DFT results

crystal, method, interface energy per unit area [J/m2]
3C-SiC(110)–ErSb interface, r2SCAN meta-GGA, 2.49
AlAs(001)–Sc3CoC4 interface, r2SCAN meta-GGA, 0.07